monoclinic zirconium(IV) oxide, Cl_O–Ge_Zr center, charge 0, spin 1/2, on the O site with 3 Zr at a mean 2.09 Å, about C1 symmetry, nucleus: O with 3 Zr at 2.13 to 2.28 Å and 1 Ge at 2.16 Å, 2.16 Å from the atom with the most spin by HSE06 (remark: this charge is never the stable one) -> p-projected spin magnetization within the atom's PAW sphere 0.076 electrons
α-aluminum(III) oxide in R-3c, #167, Ge_Al–Y_Al center, charge 0, spin 1/2, about C3 symmetry, nucleus: O with 4 Al at 1.83 to 1.99 Å, 4.19 Å from the atom with the most spin, mean of 3 alike by HSE06 (remark: this charge is never the stable one) -> p-projected spin magnetization within the atom's PAW sphere 0.003 electrons
monoclinic HfO2 in P21/c, Al on Hf's site next to La on Hf's site, charge -1, spin 1/2, about C1 symmetry, nucleus: O with 1 O at 2.11 Å and 3 Hf at 2.12 to 2.15 Å, 2.11 Å from the atom with the most spin by HSE06 (remark: this charge is never the stable one) -> p-projected spin magnetization within the atom's PAW sphere 0.415 electrons
rutile SnO2 in P42/mnm, Ni on Sn's site, charge -2, spin 1, about D2h symmetry, nucleus: O with 2 Sn at 1.99 to 2.01 Å and 1 Ni at 2.09 Å, 2.09 Å from the atom with the most spin, mean of 4 alike by HSE06 -> p-projected spin magnetization within the atom's PAW sphere 0.026 electrons